Crystal	Space group	Case	Functional	Result	measured
Cl2F4TiV	P1, no. 1	-	r2SCAN+U	theoretical density 3.22 g/cc; E_compound − E_competing phases 98 meV/atom	-
Si2C8PO4(PO4)	P3	-	r2SCAN+rVV10	theoretical density 2.05 g/cc; E_compound − E_competing phases 116 meV/atom; atomization energy per atom 6.52 eV/atom; electronic DOS g(E_F) 0.00 per eV per atom	-
kesterite Cu2ZnGeS4	I-4	-	r2SCAN+rVV10	theoretical density 4.46 g/cc; atomization energy per atom 3.86 eV/atom	Cu2ZnGeS4 (orthorhombic, Pmn21): density = 4.35 g/cm³
Cs2CuAuS2	C2/m	-	r2SCAN+rVV10	theoretical density 5.23 g/cc; E_compound − E_competing phases 20 meV/atom; atomization energy per atom 3.48 eV/atom	-
IrPt3Zn4	I4/mmm, no. 139	-	r²SCAN	theoretical density 15.50 g/cc; atomization energy per atom 4.27 eV/atom; electronic DOS g(E_F) 0.188 per eV per atom	-
F4FeLi	I-4, no. 82	-	r2SCAN+U	theoretical density 1.59 g/cc	-
Ru2Si2Sr	I4/mmm, no. 139	-	r²SCAN	theoretical density 6.26 g/cc; atomization energy per atom 5.48 eV/atom; electronic DOS g(E_F) 0.36 per eV per atom	-
Mn3Ni2O8	R-3m, no. 166	-	r²SCAN	theoretical density 4.97 g/cc; E_compound − E_competing phases 70 meV/atom; atomization energy per atom 4.95 eV/atom	-
Cu2MnNiO4	P2/m, no. 10	-	r2SCAN+U	theoretical density 5.88 g/cc; E_compound − E_competing phases 2 meV/atom; electronic DOS g(E_F) 0.04 per eV per atom	-
BSbSc3	Pm-3m, no. 221	-	GGA-PBE	theoretical density 4.46 g/cc; E_compound − E_competing phases 59 meV/atom; atomization energy per atom 4.93 eV/atom; electronic DOS g(E_F) 0.54 per eV per atom	-
LaRu3Zn2	P6/mmm	no spin	r²SCAN	theoretical density 9.23 g/cc; atomization energy per atom 4.39 eV/atom; electronic DOS g(E_F) 1.154 per eV per atom	-
AsCl3O	P21/m, no. 11	-	r2SCAN+D4	theoretical density 2.43 g/cc	-
BaGa2Te4	I-4, no. 82	-	r2SCAN+rVV10	theoretical density 5.17 g/cc; E_compound − E_competing phases 62 meV/atom; atomization energy per atom 3.48 eV/atom	-
Ca3Li4N6Si2	P-1, no. 2	-	GGA-PBEsol	theoretical density 2.91 g/cc	-
SnGe4Te5	Cm	-	r2SCAN+rVV10	theoretical density 6.11 g/cc; atomization energy per atom 3.30 eV/atom	-
Zn2ThSe4	Cccm	-	r2SCAN+rVV10	theoretical density 6.80 g/cc; E_compound − E_competing phases 93 meV/atom; atomization energy per atom 4.19 eV/atom	-
Ca3Lu4O9	C2/m, no. 12	-	r²SCAN	theoretical density 7.45 g/cc; atomization energy per atom 6.65 eV/atom	-
Br4CaSn	C2/m, no. 12	-	r2SCAN+rVV10	theoretical density 4.01 g/cc; E_compound − E_competing phases 23 meV/atom; atomization energy per atom 3.48 eV/atom	-
B2 AlPt	-	nonmagnetic calculation	GGA-PBE	theoretical density 12.49 g/cc; atomization energy per atom 5.41 eV/atom; electronic DOS g(E_F) 0.33 per eV per atom	AlPt (P213): density = 12.8 g/cm³ (X-ray)
Te2V	C2/m, no. 12	-	r²SCAN	theoretical density 6.11 g/cc; E_compound − E_competing phases 95 meV/atom; atomization energy per atom 3.52 eV/atom; electronic DOS g(E_F) 0.37 per eV per atom	-
CuHoSb2	P4/nmm, no. 129	-	r²SCAN	theoretical density 8.71 g/cc; E_compound − E_competing phases 6 meV/atom; electronic DOS g(E_F) 0.30 per eV per atom	-
Ac3BiTe6	R-3c, no. 167	-	r2SCAN+D4	theoretical density 7.58 g/cc; E_compound − E_competing phases 87 meV/atom	-
FeCo2B	I-4	-	GGA-PBE	theoretical density 8.12 g/cc; E_compound − E_competing phases 39 meV/atom; atomization energy per atom 5.49 eV/atom; electronic DOS g(E_F) 0.89 per eV per atom	-
AuCsS	Cmcm, no. 63	nonmagnetic calculation	r²SCAN	theoretical density 5.89 g/cc; atomization energy per atom 3.27 eV/atom	-